Simulation summary

Q: What does r²SCAN+rVV10 give for O_1 on clean InAs(110) (remark: this method missed its lab check on barriers; the saddle lies beneath the surface; may depend on the cell and k-mesh)?
A: The hopping diffusion barrier in the easiest direction is 1.462 eV.